DFT results

DFT (PBEsol) run on LaAu2InO4 in C2/m finished: formation energy = -1.57 eV/atom
MVS run on Heusler-type trimanganese silicide, +0.5% biaxial strain in the (001) plane finished: net magnetization = 1.77 μ_B/atom
r2SCAN meta-GGA run on GaAl4N2As3 in I-4m2, at 12 GPa finished: cell length a = 3.596 Å, unit-cell edge length c = 23.63 Å, ρ = 4.677 g cm⁻³, average nearest-neighbour interatomic distance = 2.095 Å, minimum first-shell distance around As = 2.303 Å, longest As–neighbour distance in the first coordination sphere = 2.324 Å
PET-MAD-S 1.6+D3(BJ) (machine-learned potential) run on zinc-blende tin monocarbide in F-43m finished: structural energy difference relative to the P3m1 form = 1.45 meV/atom
MS1 run on V4Mo3Co2 in P-3m1, at 8 GPa finished: density of states within about 0.2 eV of the Fermi energy = 1.093 states/eV per atom
DFT (PBEsol) run on Zr2Ti4GeAs2 in Amm2, +3% biaxial strain in the (001) plane finished: volume per atom = 17.8 A^3/atom
N12 run on Sr3Pb2O7 in Cmcm (remark: doubtful: it includes the strain energy of another functional's geometry) finished: formation energy = -1.83 eV/atom
HSEsol run on NaLaTi2O6 (sodium lanthanum titanate) in P4/mmm, +0.8% uniaxial strain along [110] finished: theoretical energy band gap = 3.35 eV
DFT-LDA run on Sr3SiO in Pnma, +6.75% shear strain between [010] and [001] (remark: doubtful: the gap is so narrow that the bands may be inverted) finished: effective mass of electrons = 0.11 mₑ
r2SCAN meta-GGA run on TaNb2VN4 in Pmm2, at 9 GPa finished: longest Ta–neighbour distance in the first coordination sphere = 2.164 Å, relative volume change = -2.505 %
HSE06+BSE run on ZrO2 in Pca21, +3% shear strain between [010] and [100] finished: 589 nm refractive index with excitonic contributions included = 2.341 [experiment: unstrained ZrO2 (phase not stated): refractive index 2.05 (at 525 nm, approximate, for 500-550 nm)]
DFT-LDA run on NiPt3Te4 in Fmmm finished: volume per atom = 24.9 A^3/atom
AM05 run on RbK4CuBi2 in R-3m (remark: doubtful: the gap is so narrow that the bands may be inverted) finished: m_h* (harmonic average over directions) = 0.697 mₑ
SevenNet-0 (machine-learned potential) run on RhNiAgIn3 in Amm2, -2% biaxial strain in the (001) plane finished: volume per atom = 17.3 A^3/atom
HSE12s run on MgAg2HfSe4 in I-4 finished: Debye characteristic temperature from elastic data = 161.8 K
HSEsol run on BaLaTi2S5 in P4/mmm finished: theoretical energy band gap = 0.00 eV
r2SCAN meta-GGA run on NiAgPd2In2 in P3m1 finished: B_0 = 136 GPa
HSE06 hybrid DFT run on NaLiTiF6 in P312 (remark: doubtful: it includes the strain energy of another functional's geometry) finished: formation energy = -3.36 eV/atom
r2SCAN meta-GGA run on SrPtP6 in C2/m finished: Voigt–Reuss–Hill shear modulus = 28.38 GPa, aggregate Young's modulus Y (VRH) = 72.04 GPa, Poisson's ratio from the Hill-averaged bulk and shear moduli = 0.269, longitudinal sound velocity v_l (polycrystalline) = 4.485 km/s, transverse acoustic velocity v_T in polycrystalline form = 2.520 km/s
r2SCAN meta-GGA run on NdCuSn3 in I4mm (remark: not the ground state; doubtful) finished: density of states within about 0.2 eV of the Fermi energy = 1.017 states/eV per atom, spin polarization near the Fermi level = 68.57 %
r2SCAN meta-GGA run on In2Ga2Te3S3 in Cm (remark: doubtful: it includes the strain energy of another functional's geometry) finished: formation energy = -0.54 eV/atom
HSE06 hybrid DFT run on Ta2VW3 in P4/mmm finished: theoretical energy band gap = 0.00 eV
DFT (PBEsol) run on Mg7Zn in P-6m2, -0.5% uniaxial strain along [1-100] finished: average strain perpendicular to the loading direction = 0.112 %
EAM (force field) run on MgZr4Co5 in P4/mmm (remark: without LO-TO splitting) finished: ω_max(Γ) = 293 cm-1